a-HfO2/a-InGaZn4O7 interface with a nearby oxygen vacancy, 5.5 Å into the amorphous HfO2 from interface 2, total charge +2, reaction: H in the O vacancy + H on a nearby anion → the vacancy + H2 by HISS + transition-state theory with a kT/h prefactor (remark: one path at one site in one model; the H2 is bound to the site; more than one step, with one saddle converged; the reactants have a lower arrangement; not checked against measurements) -> log10(k_forward [s⁻¹]), ZPE included, at 125 °C -9.2, log10(k_forward [s⁻¹]), ZPE included, at 400 °C 0.0
gallium dangling bond back-bonded to three nitrogen atoms near the interface of SiO2 on polar GaN faces, 0.7 Å into the GaN from interface 1, the Ga face, (0001), of GaN against SiO2, total charge 0, reaction: Ga• + H2 → Ga-H + H by RPBE + transition-state theory with a kT/h prefactor (remark: one path at one site in one model; the released atom ends up bonded, not free; not checked against measurements) -> log10(k_forward [s⁻¹]), ZPE included, at 125 °C 2.8, log10(k_forward [s⁻¹]), ZPE included, at 400 °C 7.2
a Si dangling bond (backed by two Si and one O) near the interface of HfO2/SiO2 on Si(001), 0.6 Å into the Si from interface 1, the upper (001) face of Si against SiO2, total charge 0, reaction: Si• + H2S → Si-SH + H by HISS + transition-state theory with a kT/h prefactor (remark: one path at one site in one model; the released atom ends up bonded, not free; more than one step, with one saddle converged; not checked against measurements) -> log10(k_forward [s⁻¹]), ZPE included, at 125 °C 7.9, log10(k_forward [s⁻¹]), ZPE included, at 400 °C 10.2, log10(k_reverse [s⁻¹]) at 125 °C, incl. ZPE -5.1, log10(k_reverse [s⁻¹]) at 400 °C, incl. ZPE 2.5
O vacancy near the interface of SiO2 on both polar faces of 4H-SiC, 5.2 Å into the amorphous SiO2 from interface 1, the Si face, (0001), of 4H-SiC against SiO2, total charge 0, reaction: Si-Si + H2O → Si-OH + H-Si by HSE06 + transition-state theory with a kT/h prefactor (remark: one path at one site in one model; not checked against measurements) -> log10(k_forward [s⁻¹]), ZPE included, at 125 °C -1.2, log10(k_forward [s⁻¹]), ZPE included, at 400 °C 4.8, log10(k_reverse [s⁻¹]) at 125 °C, incl. ZPE -26.8, log10(k_reverse [s⁻¹]) at 400 °C, incl. ZPE -10.3
O-vacancy defect near the interface between Si4O5N2 and Si(001), 0.3 Å into the amorphous Si4O5N2 from interface 1, total charge 0, reaction: Si-Si + H2 → Si-H + H-Si by HSE06 + transition-state theory with a kT/h prefactor (remark: one path at one site in one model; not checked against measurements) -> log10(k_forward [s⁻¹]), ZPE included, at 125 °C -5.1, log10(k_forward [s⁻¹]), ZPE included, at 400 °C 2.5, log10(k_reverse [s⁻¹]) at 125 °C, incl. ZPE -14.8, log10(k_reverse [s⁻¹]) at 400 °C, incl. ZPE -3.2
a-ZrO2/a-SiO2 interface with a nearby oxygen vacancy, 1.2 Å into the amorphous ZrO2 from interface 1, total charge +1, reaction: H in the O vacancy → the vacancy + H on a nearby anion by HSE06 + transition-state theory with a kT/h prefactor (remark: one path at one site in one model; an end point may not be fully relaxed; more than one step, with one saddle converged; not checked against measurements) -> log10(k_forward [s⁻¹]), ZPE included, at 125 °C -20.0, log10(k_forward [s⁻¹]), ZPE included, at 400 °C -6.3
nitrogen vacancy near the Al2O3/GaN(0001) interface, 0.9 Å into the GaN from interface 2, the N face, (000-1), of GaN against Al2O3, total charge +2, reaction: H in the N vacancy → the vacancy + H on a nearby anion by HISS + transition-state theory with a kT/h prefactor (remark: one path at one site in one model; not checked against measurements) -> log10(k_forward [s⁻¹]), ZPE included, at 125 °C -14.3, log10(k_forward [s⁻¹]), ZPE included, at 400 °C -3.0
near-interface N dangling bond back-bonded to two Si for Si3N4 on polar GaN faces, 5.2 Å into the amorphous Si3N4 from interface 1, the Ga face, (0001), of GaN against Si3N4, total charge 0, reaction: N• + H2 → N-H + H by LC-ωPBE + transition-state theory with a kT/h prefactor (remark: one path at one site in one model; not checked against measurements) -> log10(k_forward [s⁻¹]), ZPE included, at 125 °C 5.7, log10(k_forward [s⁻¹]), ZPE included, at 400 °C 8.9, log10(k_reverse [s⁻¹]) at 125 °C, incl. ZPE 1.1, log10(k_reverse [s⁻¹]) at 400 °C, incl. ZPE 6.2
a-Al2O3/a-InGa3Zn2O8 interface with a nearby oxygen vacancy, 1.2 Å into the amorphous Al2O3 from interface 1, total charge +1, reaction: H in the O vacancy → the vacancy + H on a nearby anion by HISS + transition-state theory with a kT/h prefactor (remark: one path at one site in one model; not checked against measurements) -> log10(k_forward [s⁻¹]), ZPE included, at 125 °C -4.2, log10(k_forward [s⁻¹]), ZPE included, at 400 °C 3.0, log10(k_reverse [s⁻¹]) at 125 °C, incl. ZPE -1.5, log10(k_reverse [s⁻¹]) at 400 °C, incl. ZPE 4.6
a-Al2O3/a-SiO2 interface with a nearby oxygen vacancy, 0.6 Å into the amorphous Al2O3 from interface 1, total charge +1, reaction: H in the O vacancy → the vacancy + H on a nearby anion by HSE06 + transition-state theory with a kT/h prefactor (remark: one path at one site in one model; not checked against measurements) -> log10(k_forward [s⁻¹]), ZPE included, at 125 °C -11.1, log10(k_forward [s⁻¹]), ZPE included, at 400 °C -1.0, log10(k_reverse [s⁻¹]) at 125 °C, incl. ZPE 10.0, log10(k_reverse [s⁻¹]) at 400 °C, incl. ZPE 11.4
ordinary silicon-silicon bond near the boundary between nitridated SiO2 and the Si(001) surface, 1.2 Å into the Si from interface 1, total charge 0, reaction: Si-Si + HCl → Si-Cl + H-Si by HISS + transition-state theory with a kT/h prefactor (remark: one path at one site in one model; a route with other bond changes is lower; more than one step, with one saddle converged; not checked against measurements) -> log10(k_forward [s⁻¹]), ZPE included, at 125 °C -11.0, log10(k_forward [s⁻¹]), ZPE included, at 400 °C -1.0, log10(k_reverse [s⁻¹]) at 125 °C, incl. ZPE -11.4, log10(k_reverse [s⁻¹]) at 400 °C, incl. ZPE -1.3
a regular O atom near the interface of amorphous SiO2 on amorphous InGaZnO4, 4.2 Å into the amorphous InGaZnO4 from interface 1, total charge +1, reaction: O-H → H on another O, sought towards the channel's middle by r²SCAN + transition-state theory with a kT/h prefactor (remark: one path at one site in one model; the reactants have a lower arrangement; not checked against measurements) -> log10(k_forward [s⁻¹]), ZPE included, at 125 °C 10.6, log10(k_forward [s⁻¹]), ZPE included, at 400 °C 11.8
Ge dangling bond back-bonded to two Ge and one O near the Al2O3/Ge(001) interface, 0.3 Å into the Ge from interface 2, the lower (001) face of Ge against Al2O3, total charge 0, reaction: Ge-H → bare Ge + H in a nearby bond by HSE06 + transition-state theory with a kT/h prefactor (remark: one path at one site in one model; not checked against measurements) -> log10(k_forward [s⁻¹]), ZPE included, at 125 °C -10.0, log10(k_forward [s⁻¹]), ZPE included, at 400 °C -0.4, log10(k_reverse [s⁻¹]) at 125 °C, incl. ZPE 8.3, log10(k_reverse [s⁻¹]) at 400 °C, incl. ZPE 10.4
silicon dangling bond back-bonded to one silicon and two germanium atoms near the interface of HfO2/SiO2 on Si0.75Ge0.25(001) biaxially strained to match silicon, 0.6 Å into the Si0.75Ge0.25 from interface 4, the lower (001) face of Si0.75Ge0.25 against SiO2, total charge 0, reaction: Si• + HF → Si-F + H by HISS + transition-state theory with a kT/h prefactor (remark: one path at one site in one model; a route with other bond changes is lower; the released atom ends up bonded, not free; not checked against measurements) -> log10(k_forward [s⁻¹]), ZPE included, at 125 °C -7.6, log10(k_forward [s⁻¹]), ZPE included, at 400 °C 1.0, log10(k_reverse [s⁻¹]) at 125 °C, incl. ZPE -8.7, log10(k_reverse [s⁻¹]) at 400 °C, incl. ZPE 0.3
a-HfO2/a-InGa3Zn2O8 interface with a nearby oxygen vacancy, 0.7 Å into the amorphous InGa3Zn2O8 from interface 1, total charge 0, reaction: the O vacancy + H2 → 2 H on its cations by r²SCAN + transition-state theory with a kT/h prefactor (remark: one path at one site in one model; an end point may not be fully relaxed; more than one step, with one saddle converged; not checked against measurements) -> log10(k_forward [s⁻¹]), ZPE included, at 125 °C -3.9, log10(k_forward [s⁻¹]), ZPE included, at 400 °C 3.2
Si₂Ge-back-bonded Ge dangling bond near the interface of SiO2 with strain-free Si0.5Ge0.5(001), 1.4 Å into the Si0.5Ge0.5 from interface 1, total charge 0, reaction: Ge• + H2 → Ge-H + H by HSE06 + transition-state theory with a kT/h prefactor (remark: one path at one site in one model; the released atom ends up bonded, not free; an end point may not be fully relaxed; this method missed its lab check) -> log10(k_forward [s⁻¹]), ZPE included, at 125 °C -2.4, log10(k_forward [s⁻¹]), ZPE included, at 400 °C 4.1, log10(k_reverse [s⁻¹]) at 125 °C, incl. ZPE 3.2, log10(k_reverse [s⁻¹]) at 400 °C, incl. ZPE 7.4
an O vacancy near the interface of amorphous ZrO2 on amorphous Al2O3, 0.1 Å into the amorphous Al2O3 from interface 1, total charge +1, reaction: H in the O vacancy → the vacancy + H on a nearby anion by r²SCAN + transition-state theory with a kT/h prefactor (remark: one path at one site in one model; an end point may not be fully relaxed; the reactants have a lower arrangement; not checked against measurements) -> log10(k_forward [s⁻¹]), ZPE included, at 125 °C -12.4, log10(k_forward [s⁻¹]), ZPE included, at 400 °C -1.8
ordinary Ga–O bond in the vicinity of the interface of amorphous Al2O3 on amorphous In3GaZn2O8, 0.4 Å into the amorphous Al2O3 from interface 1, total charge 0, reaction: Ga-O + H2 → Ga-H + H-O by r²SCAN + transition-state theory with a kT/h prefactor (remark: one path at one site in one model; not checked against measurements) -> log10(k_forward [s⁻¹]), ZPE included, at 125 °C -4.8, log10(k_forward [s⁻¹]), ZPE included, at 400 °C 2.7
a regular Ge-Ge bond near the interface of nitrided GeO2 on Ge(001), 1.1 Å into the Ge from interface 2, total charge +1, reaction: Ge-H-Ge → Ge-Ge + H on a nearby anion by HISS + transition-state theory with a kT/h prefactor (remark: one path at one site in one model; not checked against measurements) -> log10(k_forward [s⁻¹]), ZPE included, at 125 °C -11.2, log10(k_forward [s⁻¹]), ZPE included, at 400 °C -1.1
a Si dangling bond (backed by three Si) near the interface of SiO2 on Si0.75Ge0.25(001) strained to Si, 0.8 Å into the Si0.75Ge0.25 from interface 2, total charge 0, reaction: Si• + H2O → Si-OH + H by r²SCAN + transition-state theory with a kT/h prefactor (remark: one path at one site in one model; the bonds that change differ from those named; the released atom ends up bonded, not free; the reactants have a lower arrangement; not checked against measurements) -> log10(k_forward [s⁻¹]), ZPE included, at 125 °C 4.5, log10(k_forward [s⁻¹]), ZPE included, at 400 °C 8.2
a-HfO2/a-In3GaZn2O8 interface with a nearby oxygen vacancy, 2.9 Å into the amorphous In3GaZn2O8 from interface 1, total charge +2, reaction: H in the O vacancy + H on a nearby anion → the vacancy + H2 by r²SCAN + transition-state theory with a kT/h prefactor (remark: one path at one site in one model; an end point may not be fully relaxed; more than one step, with one saddle converged; not checked against measurements) -> log10(k_forward [s⁻¹]), ZPE included, at 125 °C 5.2, log10(k_forward [s⁻¹]), ZPE included, at 400 °C 8.6, log10(k_reverse [s⁻¹]) at 125 °C, incl. ZPE 7.6, log10(k_reverse [s⁻¹]) at 400 °C, incl. ZPE 10.0
vacant O site near the interface of orthorhombic-phase Hf0.5Zr0.5O2(100) on amorphous SiO2, 0.7 Å into the orthorhombic Hf0.5Zr0.5O2 from interface 1, total charge +2, reaction: H in the O vacancy + H on a nearby anion → the vacancy + H2 by HISS + transition-state theory with a kT/h prefactor (remark: one path at one site in one model; not checked against measurements) -> log10(k_forward [s⁻¹]), ZPE included, at 125 °C -1.5, log10(k_forward [s⁻¹]), ZPE included, at 400 °C 4.6, log10(k_reverse [s⁻¹]) at 125 °C, incl. ZPE 9.9, log10(k_reverse [s⁻¹]) at 400 °C, incl. ZPE 11.4
Si DB backed by three Si atoms near the Si(001)/Al2O3 interface, 0.9 Å into the Si from interface 1, the upper (001) face of Si against Al2O3, total charge 0, reaction: Si-H + H′2 → Si-H′ + HH′ by RPBE + transition-state theory with a kT/h prefactor (remark: one path at one site in one model; more than one step, with one saddle converged; the same calculation in HSE06 missed its lab check) -> log10(k_forward [s⁻¹]), ZPE included, at 125 °C -5.7, log10(k_forward [s⁻¹]), ZPE included, at 400 °C 2.1, log10(k_reverse [s⁻¹]) at 125 °C, incl. ZPE -5.7, log10(k_reverse [s⁻¹]) at 400 °C, incl. ZPE 2.1
an O vacancy near the interface of amorphous SiO2 on monolayer MoS2, 2.5 Å into the amorphous SiO2 from interface 1, total charge +1, reaction: Si-H-Si → Si-Si + H on a nearby anion by HISS + transition-state theory with a kT/h prefactor (remark: one path at one site in one model; not checked against measurements) -> log10(k_forward [s⁻¹]), ZPE included, at 125 °C -24.9, log10(k_forward [s⁻¹]), ZPE included, at 400 °C -9.2
regular Si-Ge bond near the interface of SiO2 on Ge(001), 0.2 Å into the amorphous SiO2 from interface 2, total charge 0, reaction: Si-Ge + H2 → Si-H + H-Ge by HISS + transition-state theory with a kT/h prefactor (remark: one path at one site in one model; the reactants have a lower arrangement; not checked against measurements) -> log10(k_forward [s⁻¹]), ZPE included, at 125 °C -16.7, log10(k_forward [s⁻¹]), ZPE included, at 400 °C -4.4
vacant O site near the interface of orthorhombic-phase Hf0.5Zr0.5O2(100) on amorphous Al2O3, 0.0 Å into the amorphous Al2O3 from interface 1, total charge 0, reaction: among the atoms of the O vacancy + H2, a step that breaks Al-H and Al-H and forms Zr-H and Hf-H by r²SCAN+rVV10 + transition-state theory with a kT/h prefactor (remark: one path at one site in one model; a more direct path may be much lower; a higher saddle may be missing; more than one step, with one saddle converged; not checked against measurements) -> log10(k_forward [s⁻¹]), ZPE included, at 125 °C 0.5, log10(k_forward [s⁻¹]), ZPE included, at 400 °C 5.8
a-Al2O3/a-InGaZn4O7 interface with a nearby oxygen vacancy, 1.3 Å into the amorphous Al2O3 from interface 2, total charge +2, reaction: H in the O vacancy + H on a nearby anion → the vacancy + H2 by r²SCAN + transition-state theory with a kT/h prefactor (remark: one path at one site in one model; may include a change elsewhere in the stack; the reactants have a lower arrangement; not checked against measurements) -> log10(k_forward [s⁻¹]), ZPE included, at 125 °C 10.0, log10(k_forward [s⁻¹]), ZPE included, at 400 °C 11.4
a-HfO2/a-In2O3 interface with a nearby oxygen vacancy, 0.6 Å into the amorphous In2O3 from interface 1, total charge +2, reaction: H in the O vacancy + H on a nearby anion → the vacancy + H2 by HSE06 + transition-state theory with a kT/h prefactor (remark: one path at one site in one model; the reactants have a lower arrangement; not checked against measurements) -> log10(k_forward [s⁻¹]), ZPE included, at 125 °C 4.4, log10(k_forward [s⁻¹]), ZPE included, at 400 °C 8.1
regular Si-O bond near the interface of SiO2 on the polar faces of Al0.25Ga0.75N, 1.6 Å into the amorphous SiO2 from interface 1, the metal face, (0001), of Al0.25Ga0.75N against SiO2, total charge 0, reaction: Si-O + H2 → Si-H + H-O by RPBE + transition-state theory with a kT/h prefactor (remark: one path at one site in one model; may include a change elsewhere in the stack; not checked against measurements) -> log10(k_forward [s⁻¹]), ZPE included, at 125 °C -3.8, log10(k_forward [s⁻¹]), ZPE included, at 400 °C 3.3, log10(k_reverse [s⁻¹]) at 125 °C, incl. ZPE -6.1, log10(k_reverse [s⁻¹]) at 400 °C, incl. ZPE 1.9
regular O atom near the interface of amorphous Al2O3 on β-Ga2O3(-201), 3.4 Å into the amorphous Al2O3 from interface 2, total charge +1, reaction: O-H → H on another O, sought towards the channel's middle by HISS + transition-state theory with a kT/h prefactor (remark: one path at one site in one model; not checked against measurements) -> log10(k_forward [s⁻¹]), ZPE included, at 125 °C 6.0, log10(k_forward [s⁻¹]), ZPE included, at 400 °C 9.1
Ga DB (As_2O back-bonded) near Al2O3/GaAs(001) with Ga termination, 0.5 Å into the GaAs from interface 2, the lower cation-terminated (001) face of GaAs against Al2O3, total charge +1, reaction: Ga-H + H in a bond of the channel → bare Ga + H2 by r²SCAN + transition-state theory with a kT/h prefactor (remark: one path at one site in one model; the bonds that change differ from those named; the reactants have a lower arrangement; not checked against measurements) -> log10(k_forward [s⁻¹]), ZPE included, at 125 °C 5.0, log10(k_forward [s⁻¹]), ZPE included, at 400 °C 8.4
a regular O atom near the interface of amorphous SiO2 on β-Ga2O3(-201), 0.4 Å into the amorphous SiO2 from interface 2, total charge +1, reaction: O-H → H on another O, sought towards the channel's middle by r²SCAN + transition-state theory with a kT/h prefactor (remark: one path at one site in one model; not checked against measurements) -> log10(k_forward [s⁻¹]), ZPE included, at 125 °C 6.7, log10(k_forward [s⁻¹]), ZPE included, at 400 °C 9.5